Within r2SCAN ΔSCF on r2SCAN+rVV10 geometries, an O atom (in ClMoO2; bonded to Mo, and to La of the surface; accepting an H bond from O) of the adsorbed product of the step O-H* + MoO2Cl2 → O-MoO2Cl* + HCl on hydroxylated hexagonal La2O3(0001) with a surface OH concentration of 10.0 × 10¹⁴ cm⁻² (adsorbed at a surface density of 0.83 × 10¹⁴ per cm²) (remark: its lab check passed, but had no case like this; one of several forms of this termination; the surface is metastable, as it has a lower form; the substrate's O line converged slowly; the product may have lower forms) is found to have an initial-state contribution to the O 1s core-level shift relative to the substrate peak of 2.02 eV. An O atom (bonded to 2 Si at 1.64 Å with an angle of 130°; 3.6 Å from the defect's centre; 1.2 Å into the amorphous SiO2 from the interface) at a Si dangling bond (backed by three Si, a model of the Pb1 centre) (charge 0; spin moment 1 μB; 0.8 Å into the Si from the interface) in a stack of atomistic model 4 of SiO2 on the (001) surface of silicon was studied in PBEsol ΔSCF on HSE06 geometries (remark: atoms' shifts narrowly missed their lab check; one small model of the interface), where its O 1s core-level shift in the initial-state approximation, relative to the average for atoms inside the amorphous SiO2 in the absence of the defect equals 0.09 eV and its screening contribution to the O 1s binding-energy shift with respect to the average inside the a-SiO2 without the defect equals -0.77 eV. An O atom (bonded to Ru; accepting an H bond from O; one of 2 alike) of intact adsorbed RuO4 on hydroxyl-covered monoclinic ZrO2(-111) with a bridging OH density of 4.5 × 10¹⁴ cm⁻² (adsorbed at a surface density of 0.75 × 10¹⁴ per cm²) was studied in r2SCAN ΔSCF on r2SCAN+rVV10 geometries (remark: not checked against measurements; a bond of the surface opens), where its initial-state contribution to the O 1s core-level shift relative to O bonded to Ru in gas-phase RuO4 equals -1.13 eV. Within r2SCAN ΔSCF on r2SCAN+rVV10 geometries, an O atom (in HO2; bonded to O, and to Si of the surface; accepting an H bond from O) of reacted O3 (split into OH (with H from the slab, on Si) and HO2 (with H from the slab, on Si)) on 4H-SiC(0001) slab with one H atom bonded to each top-layer Si atom (adsorbed at a surface density of 1.02 × 10¹⁴ per cm²) (remark: not checked against measurements; other products may be lower) is found to have an initial-state part of the O 1s shift (relative to O bonded to 2 O in gaseous O3) of -6.12 eV. Within r2SCAN ΔSCF, O_i in c-In2O3 (charge +2, atom: O with 2 O at 1.44 to 1.46 Å and 1 In at 2.40 Å, part of the defect) (remark: such values missed their lab check) is found to have an initial-state component of the oxygen 1s XPS chemical shift, referenced to the defect-free host of 5.57 eV. Within r2SCAN ΔSCF on r2SCAN+rVV10 geometries, an O atom (bonded to C) of intact adsorbed CO on hydroxylated (-111) surface of monoclinic HfO2 with 2.3 terminal and 2.3 bridging OH groups per nm² (adsorbed at a surface density of 0.76 × 10¹⁴ per cm²) (remark: its lab check passed, but had no case like this) is found to have an initial-state contribution to the O 1s core-level shift relative to the substrate peak of 3.71 eV. An O atom (bonded to 2 Ga at 1.81 to 1.82 Å with an angle of 112°; 1.8 Å from the defect's centre; 3.9 Å into the amorphous InGaZnO4 from the interface) at a Ga vacancy with added H (charge +1; spin moment 1 μB; 2.8 Å into the amorphous InGaZnO4 from the interface) in a stack of all-amorphous SiO2-on-InGaZnO4 stack was studied in PBEsol ΔSCF on HSE06 geometries (remark: atoms' shifts narrowly missed their lab check; one small model of the interface; includes a wider rearrangement of the stack), where its initial-state O 1s binding energy shift relative to the same atom in the defect-free structure equals -0.88 eV and its final-state relaxation contribution to the O 1s BE shift vs. the same atom with no defect equals -0.23 eV. An O atom (bonded to H and C; donating an H bond to O) of intact adsorbed acetylacetone (enol) on clean GaAs(110) surface (adsorbed at a surface density of 0.74 × 10¹⁴ per cm²) was studied in r2SCAN ΔSCF on r2SCAN+rVV10 geometries (remark: not checked against measurements), where its initial-state part of the O 1s shift (relative to O bonded to H and C in gaseous Hacac) equals 1.74 eV. Within r2SCAN ΔSCF on r2SCAN+rVV10 geometries, an O atom (bonded to H and C, and to Si of the surface) of intact adsorbed MeOH on clean, dimerized Si0.5Ge0.5(100) with p(2x2) dimer buckling (adsorbed at a surface density of 0.82 × 10¹⁴ per cm²) (remark: not checked against measurements; one random arrangement of the alloy) is found to have an initial-state part of the O 1s shift (relative to O bonded to H and C in gaseous MeOH) of 3.78 eV. An O atom (bonded to Ru, and to Ga of the surface) of intact adsorbed RuO4 on clean amorphous InGaZnO4 surface (adsorbed at a surface density of 0.86 × 10¹⁴ per cm²) was studied in r2SCAN ΔSCF on r2SCAN+rVV10 geometries (remark: not checked against measurements; one small patch, and a learned potential made the glass), where its initial-state contribution to the O 1s core-level shift relative to O bonded to Ru in gas-phase RuO4 equals -0.22 eV. Within r2SCAN ΔSCF on r2SCAN+rVV10 geometries, an O atom (bonded to Mo) of intact adsorbed MoOCl4 on a-Al2O3 functionalized with OH at 7.2 groups/nm² (adsorbed at a surface density of 0.90 × 10¹⁴ per cm²) (remark: not checked against measurements; one small patch, and a learned potential made the glass; the surface is metastable, as it has a lower form) is found to have an initial-state contribution to the O 1s core-level shift relative to O bonded to Mo in gas-phase MoOCl4 of -0.99 eV. Within r2SCAN ΔSCF on r2SCAN+rVV10 geometries, an O atom (bonded to O and Si of the surface) of adsorbed atomic O on α-SiO2(0001) (quartz) with 9.7 geminal Si–OH groups per nm² (adsorbed at a surface density of 0.70 × 10¹⁴ per cm²) (remark: not checked against measurements; at best metastable, as a reacted form is lower; a bond of the surface opens) is found to have an initial-state component of the O 1s binding energy shift with respect to O coordinated by 2 H atoms in gaseous H2O of 2.06 eV.